With HSE06 hybrid DFT, we obtain for cubic TaNiGa (#216) (+2% equibiaxial strain in (001), other strain components zero) a theoretical bandgap energy of 0.37 eV.
Calculations on rhombohedral Ti2Nb3Fe (#166) with HSE06 hybrid DFT yield a N(E) within ~0.4 eV of E_F of 0.519 states/eV per atom and a highest Γ-point phonon frequency of the simulation cell of 340.2 cm⁻¹.
With HISS, we obtain for cubic Cu6Zn2N (#225) a theoretical bandgap energy of 0.00 eV.
Calculations on cubic aluminium monotelluride (#225) (uniaxial strain ∥ [001]: +0.75%) with vdW-DF-C09 (remark: without LO-TO splitting) yield a highest phonon wavenumber at q = 0 (without LO–TO splitting) of 150 cm⁻¹.